- Al4Hf2C5 (space group No. 12), substitutional boron impurity at the carbon site (next to 5 Al), 1/15 substitution: PBEsol lattice constant a 5.748 Å, lattice constant b 3.318 Å, lattice constant c 13.81 Å, mean distance from the doped site to its 5 nearest neighbours 2.075 Å, change in volume per atom 1.348 %
- SnO2(010) surface (space group No. 61), d_slab = 9.7 Å: PBE+D3 ionization energy 8.24 eV; vs expt.: SnO2 (P42/mnm): ionisation energy = 8.6 eV